{"formula": "Pd₃Tl₂S₂", "sg": "R3̄m", "xc": "DFT-r2SCAN", "slope of ω(P) for the highest-energy phonon [cm-1/GPa]": 4.1, "Gruneisen parameter of the highest phonon mode": 0.73, "lowest mode Grüneisen constant from 50 cm-1 upwards": 0.2, "bulk modulus B [GPa]": 61}